{"compound": "Mn2MoO5", "space_group": "C2/m", "method": "r2SCAN+U", "formation energy [eV per atom]": -2.01}
{"compound": "MoP2O7", "space_group": "P2_1", "system": "element: Li", "method": "derived from the filling of voids (a learned potential's choice of filling)", "gravimetric capacity when filled with Li [mAh/g]": 97}
{"compound": "germanium (Ge)", "space_group": "Fmmm", "method": "DFT-PBE", "calculated density [g/cc]": 6.23, "decomposition energy (negative if stable) [meV per atom]": 239, "E_coh per atom [eV per atom]": 3.49, "electronic DOS g(EF) [per eV per atom]": 0.36, "experimental value": "Ge (Fd-3m): density = 5.323 g/cm³ (at STP), cohesive energy = 374.5 kJ/mol (heat of sublimation)"}
{"compound": "CaAcV2O6", "space_group": "Imm2", "system": "double counting: fixed, kelvin: 600", "method": "PBEsol+DMFT at 600 K with a fixed double counting", "share of the density of states projected onto magnetic ions at the poorer gap edge in dynamical mean-field theory (0 if there is no gap or a wide band sets it) [%]": 0.0}
{"compound": "Gd(NH2)F2", "space_group": "P21/m", "method": "r2SCAN+rVV10", "remark": "the magnetic order is undecided", "maximum local magnetic moment [Bohr magnetons]": 6.88, "magnetic polarization J [T]": 1.37, "E(lowest non-FM order) − E(FM) [meV per magnetic atom]": 0.0}
{"compound": "orthorhombic lanthanum ferrite", "space_group": "Pnma", "method": "a study of an altermagnet's splitting in HSE06 (with r2SCAN+U's k-mesh correction)", "average altermagnetic splitting ⟨ΔE⟩ from HSE06 [eV]": 0.011}
{"compound": "sodium hexafluoroferrate (Na3FeF6)", "space_group": "P2_1/c", "method": "DFT-r2SCAN", "remark": "the magnetic order is undecided", "magnetization M [μB/atom]": 0.00}
{"compound": "ferruccite (sodium tetrafluoroborate)", "method": "DFT-HSE06", "calculated band-gap energy [eV]": 10.54}
{"compound": "La2NiSnTe", "space_group": "P6_3/mmc", "method": "DFT-r2SCAN", "magnetization M [μB/atom]": 0.00}
{"compound": "Ti5Sb2S3", "space_group": "R-3m", "system": "no spin", "method": "DFT-PBE", "calculated density [g/cc]": 5.55, "E_coh per atom [eV per atom]": 5.11, "electronic DOS g(EF) [per eV per atom]": 0.76}
{"compound": "Rb2TlInSe4", "space_group": "I-42m", "method": "DFT-HSE06", "calculated minimum vertical gap between the valence and conduction bands [eV]": 2.24}
{"compound": "Ba3La2Co3Te4", "space_group": "R-3m", "method": "DFT-r2SCAN", "magnetization M [μB/atom]": 0.22}
{"compound": "Fe4Co3Al", "space_group": "Im-3m", "method": "DFT-r2SCAN", "magnetization M [μB/atom]": 2.12}
{"compound": "MgCoFe4O8", "space_group": "F-43m", "method": "r2SCAN+U", "maximum local magnetic moment [Bohr magnetons]": 4.02, "magnetic polarization J [T]": 1.31, "E(lowest non-FM order) − E(FM) [meV per magnetic atom]": -55}
{"compound": "lithium oxalate (Li2C2O4)", "space_group": "P1", "method": "DFT-r2SCAN", "calculated minimum vertical gap between the valence and conduction bands [eV]": 3.59}
{"compound": "CsRb3AuI3", "space_group": "Pm-3m", "method": "DFT-HSE06", "calculated minimum vertical gap between the valence and conduction bands [eV]": 4.18}
{"compound": "KAc(SO4)2", "space_group": "P-42m", "method": "DFT-r2SCAN", "V/N [Å^3/atom]": 15.2}
{"compound": "ScOCl", "space_group": "R-3m", "method": "r2SCAN+rVV10", "calculated density [g/cc]": 3.29, "decomposition energy (negative if stable) [meV per atom]": -55, "E_coh per atom [eV per atom]": 6.14}
{"compound": "LuTiSn", "space_group": "I4/mmm", "system": "no spin", "method": "DFT-r2SCAN", "calculated density [g/cc]": 8.21, "E_coh per atom [eV per atom]": 4.60, "electronic DOS g(EF) [per eV per atom]": 1.25}
{"compound": "Y4Cu3AuO12", "space_group": "Pm", "method": "DFT-r2SCAN", "calculated density [g/cc]": 6.27, "decomposition energy (negative if stable) [meV per atom]": 18, "E_coh per atom [eV per atom]": 5.53}
{"compound": "NdSn5Sb4", "space_group": "R-3m", "method": "DFT-PBEsol", "remark": "4f moments left out", "magnetization M [μB/atom]": 0.00}
{"compound": "Th6Si2P", "space_group": "I4/mcm", "method": "DFT-r2SCAN", "calculated density [g/cc]": 10.13, "decomposition energy (negative if stable) [meV per atom]": 74, "E_coh per atom [eV per atom]": 6.07, "electronic DOS g(EF) [per eV per atom]": 0.59}
{"compound": "CuCrO4", "space_group": "C2/c", "method": "r2SCAN+U", "formation energy [eV per atom]": -1.32}
{"compound": "KPbSb", "space_group": "P6_3mc", "method": "HSE06 with spin-orbit coupling", "calculated band-gap energy [eV]": 0.25}